Within r2SCAN+rVV10, BiBaCsCl₆ (space group P-31c) is found to have an absolute value of the nuclear quadrupole coupling constant of barium of 34.2 MHz, a highest Ba NQR frequency of 17.1 MHz, a main component Vzz of the EFG tensor at Bi of 0.94 ×10²¹ V/m², a Bi-site field-gradient asymmetry parameter of 0.00, an absolute value of the nuclear quadrupole coupling constant of bismuth of 9.55 MHz and a highest Bi NQR frequency of 1.59 MHz.